Computed values

the aqueous cleavage of the W-O bond of WO2(OH)-OWO2OH (a cluster model of WO3) by H3PO4, 3 further explicit waters, etchant at 1 mol/L, a path on which the metal first binds the new group by ωB97M-V/C-PCM//B3LYP-D4 (remark: this method missed its lab check; includes the metal's uptake of water; the metal may hold too few waters; forms with a further bridge, which can be much lower, were left out) → reactant-complex free energy at 25 °C, referenced to the free reactants -50.4 kJ/mol, free energy of the W–O bond-forming transition state TS1 relative to the isolated reactants at 25 °C -57.6 kJ/mol, ΔG of the first intermediate (bond unbroken, new non-aqua ligand on the metal) vs. separated reactants at 25 °C -70.5 kJ/mol, Gibbs energy of the W–O bond-forming transition state (TS2) at 25 °C measured from the reactants at infinite separation -39.9 kJ/mol, relative free energy of the bond-intact second intermediate bearing a new non-aqua ligand on the metal (25 °C, sum of isolated reactants set to zero) -49.9 kJ/mol, G(product complex) − G(separated reactants) at 25 °C 0.2 kJ/mol